DFT results

Bi$_{4}$Sn$_{3}$ [#215], external pressure of 2 GPa | PBEsol | volume 35 Å³ per atom
PtPd$_{2}$C$_{2}$ [#5] | PBEsol | volume 12 Å³ per atom
Ti$_{4}$EuBa$_{3}$O$_{10}$ [#139] | HISS | volume 14 Å³ per atom
ZrPdAuIn [F-43m], +1% biaxial strain in the (111) plane | r²SCAN-L | volume 19 Å³ per atom
Al$_{5}$TaTi$_{4}$ [#123] | LDA | volume 16 Å³ per atom
InCuIrHf [#216] | r2SCAN | volume 17 Å³ per atom
CuPd$_{2}$CaSrGe$_{3}$ [#1], +1% axial strain in the [001] direction | PBEsol | volume 20 Å³ per atom
Ba2TiTaO6 [Fm-3m], at 3 GPa | PET-OMAD-S (machine-learned potential) | volume 13 Å³ per atom